Calculated properties

r2SCAN on HSE06 geometries gives a N dopant on an O site in beta-gallium oxide (charge +2, spin 1/2, on the O site with 3 Ga at a mean 1.91 Å, about C1 symmetry, nucleus: O with 1 N at 1.35 Å and 1 Ga at 1.96 Å, 1.35 Å from the atom with the most spin) (remark: in a test radical the isotropic part was over 25% off the all-electron value) an isotropic ¹⁷O hyperfine coupling a of -41.8 MHz and an axial ¹⁷O hyperfine coupling b (A∥ = a + 2b) of -42.5 MHz.

DD-PBE0 on HSE06 geometries gives a F dopant on an O site complexed with the F interstitial in cubic indium oxide (charge +1, spin 1/2, about C1 symmetry, nucleus: O with 4 In at 2.21 to 2.26 Å and 1 O at 2.46 Å, 2.46 Å from the atom with the most spin) an isotropic ¹⁷O hyperfine coupling a of -28.3 MHz, an axial ¹⁷O hyperfine coupling b (A∥ = a + 2b) of -60.7 MHz, a quadrupole coupling eQVzz/h of ¹⁷O of -7.22 MHz and a net spin on the atom (in its Voronoi cell) of 0.372 electrons.

DD-PBE0 on HSE06 geometries gives a N dopant on an O site complexed with the H interstitial in hafnium silicate (HfSiO4) in I4_1/amd (charge +1, spin 1/2, about C1 symmetry, nucleus: O with 1 Si at 1.61 Å and 2 Hf at 2.18 to 2.26 Å, 2.54 Å from the atom with the most spin) (remark: this charge is never the stable one) an isotropic ¹⁷O hyperfine coupling a of -8.03 MHz, an axial ¹⁷O hyperfine coupling b (A∥ = a + 2b) of -7.52 MHz, a quadrupole coupling eQVzz/h of ¹⁷O of 3.43 MHz and a net spin on the atom (in its Voronoi cell) of 0.041 electrons.

DD-PBE0 on HSE06 geometries predicts that interstitial F in InGaZnO4 in P2/m (Ga and Zn ordered in rows, charge +2, spin 3/2, about Cs symmetry, nucleus: O with 2 Ga at 1.84 to 2.09 Å and 1 Zn at 2.24 Å, 5.75 Å from the atom with the most spin, mean of 2 alike) has an isotropic ¹⁷O hyperfine coupling a of -16.0 MHz, an axial ¹⁷O hyperfine coupling b (A∥ = a + 2b) of -31.0 MHz, a quadrupole coupling eQVzz/h of ¹⁷O of -8.82 MHz and a net spin on the atom (in its Voronoi cell) of 0.586 electrons.

PBEsol on HSE06 geometries gives an oxygen divacancy in ferroelectric orthorhombic hafnium oxide (charge +1, spin 1/2, on the O site with 3 Hf at a mean 2.10 Å and the O site with 4 Hf at a mean 2.18 Å, about C1 symmetry, nucleus: O with 4 Hf at 2.12 to 2.29 Å, 2.12 Å from the atom with the most spin) (remark: the electron may be partly the host's own) an isotropic ¹⁷O hyperfine coupling a of -9.22 MHz, an axial ¹⁷O hyperfine coupling b (A∥ = a + 2b) of -1.71 MHz, a quadrupole coupling eQVzz/h of ¹⁷O of -1.14 MHz and a net spin on the atom (in its Voronoi cell) of 0.012 electrons.

PBEsol on HSE06 geometries gives a C dopant on an O site complexed with a missing O atom in ordered Hf0.5Zr0.5O2 in Pc (polar orthorhombic phase, Hf and Zr in alternate (001) planes, charge -1, spin 1/2, on the O site with 1 Hf and 2 Zr at a mean 2.11 Å and the O site with 2 Hf and 2 Zr at a mean 2.19 Å, about C1 symmetry, nucleus: O with 2 Zr at 2.06 to 2.20 Å and 1 Hf at 2.09 Å, 3.73 Å from the atom with the most spin) (remark: this charge is never the stable one) an isotropic ¹⁷O hyperfine coupling a of -5.53 MHz, an axial ¹⁷O hyperfine coupling b (A∥ = a + 2b) of -2.22 MHz, a quadrupole coupling eQVzz/h of ¹⁷O of 1.28 MHz and a net spin on the atom (in its Voronoi cell) of 0.036 electrons.

DD-PBE0 on HSE06 geometries predicts that C on Si's site next to interstitial O in alpha-quartz SiO2 in P3221 (charge -1, spin 1/2, about C1 symmetry, nucleus: O with 2 Si at 1.58 to 1.71 Å, 2.34 Å from the atom with the most spin) (remark: this charge is never the stable one) has an isotropic ¹⁷O hyperfine coupling a of -17.9 MHz, an axial ¹⁷O hyperfine coupling b (A∥ = a + 2b) of -6.13 MHz, a quadrupole coupling eQVzz/h of ¹⁷O of -5.55 MHz and a net spin on the atom (in its Voronoi cell) of 0.030 electrons.

r2SCAN on HSE06 geometries gives an oxygen divacancy in cubic yttrium oxide in Ia-3 (charge -1, spin 1/2, about C2 symmetry, nucleus: O with 4 Y at 2.22 to 2.32 Å, 4.58 Å from the atom with the most spin, mean of 2 alike) (remark: in a test radical the isotropic part was over 25% off the all-electron value) an isotropic ¹⁷O hyperfine coupling a of -4.60 MHz and an axial ¹⁷O hyperfine coupling b (A∥ = a + 2b) of -1.01 MHz.

PBEsol on HSE06 geometries predicts that a Fe dopant on a Ti site in rutile titanium dioxide in P4_2/mnm (charge +2, spin 2, about Cs symmetry, nucleus: O with 1 Fe at 1.76 Å and 2 Ti at 2.08 to 2.18 Å, 1.76 Å from the atom with the most spin, mean of 2 alike) has an isotropic ¹⁷O hyperfine coupling a of -3.57 MHz, an axial ¹⁷O hyperfine coupling b (A∥ = a + 2b) of -8.32 MHz, a quadrupole coupling eQVzz/h of ¹⁷O of -3.92 MHz and a net spin on the atom (in its Voronoi cell) of 0.287 electrons.

r2SCAN on HSE06 geometries predicts that a Ti dopant on a Zr site in monoclinic zirconia (charge +1, spin 1/2, about C1 symmetry, nucleus: O with 3 Zr at 2.16 to 2.24 Å and 1 Ti at 2.29 Å, 2.85 Å from the atom with the most spin) (remark: a lower, rearranged state exists; in a test radical the isotropic part was over 25% off the all-electron value) has an isotropic ¹⁷O hyperfine coupling a of -3.55 MHz and an axial ¹⁷O hyperfine coupling b (A∥ = a + 2b) of -3.63 MHz.

DD-PBE0 on HSE06 geometries gives O on N's site next to a vacancy of Si in Si2N2O in Cmc21 (charge 0, spin 1/2, about C1 symmetry, nucleus: O with 2 Si at 1.62 to 1.64 Å, 3.56 Å from the atom with the most spin) an isotropic ¹⁷O hyperfine coupling a of -17.2 MHz, an axial ¹⁷O hyperfine coupling b (A∥ = a + 2b) of -2.55 MHz, a quadrupole coupling eQVzz/h of ¹⁷O of -5.81 MHz and a net spin on the atom (in its Voronoi cell) of 0.015 electrons.

PBEsol on HSE06 geometries predicts that a Ni dopant on a Zn site in zincite (zinc oxide) (charge +1, spin 3/2, about C3v symmetry, nucleus: O with 4 Zn at 1.96 to 2.00 Å, 3.22 Å from the atom with the most spin) has an isotropic ¹⁷O hyperfine coupling a of 0.60 MHz, an axial ¹⁷O hyperfine coupling b (A∥ = a + 2b) of -0.12 MHz, a quadrupole coupling eQVzz/h of ¹⁷O of 0.27 MHz and a net spin on the atom (in its Voronoi cell) of 0.000 electrons.

PBEsol on HSE06 geometries gives interstitial O in alpha-alumina in R-3c (charge +1, spin 1/2, about C1 symmetry, nucleus: O with 4 Al at 1.87 to 1.99 Å, 2.34 Å from the atom with the most spin) an isotropic ¹⁷O hyperfine coupling a of -4.94 MHz, an axial ¹⁷O hyperfine coupling b (A∥ = a + 2b) of -8.16 MHz, a quadrupole coupling eQVzz/h of ¹⁷O of 1.75 MHz and a net spin on the atom (in its Voronoi cell) of 0.048 electrons.

DD-PBE0 on HSE06 geometries predicts that a missing O atom complexed with the H interstitial in alpha-quartz germanium dioxide in P3_121 (charge 0, spin 1/2, about C1 symmetry, nucleus: O with 2 Ge at 1.72 to 1.81 Å, 1.81 Å from the atom with the most spin) (remark: this charge is never the stable one) has an isotropic ¹⁷O hyperfine coupling a of -39.2 MHz, an axial ¹⁷O hyperfine coupling b (A∥ = a + 2b) of -11.5 MHz, a quadrupole coupling eQVzz/h of ¹⁷O of -7.00 MHz and a net spin on the atom (in its Voronoi cell) of 0.065 electrons.